DFT results

At the DFT-LDA level, B1 Pt3 Sr1 [P4mm] shows a N(E) within ~0.4 eV of E_F of 0.369 states/eV per atom.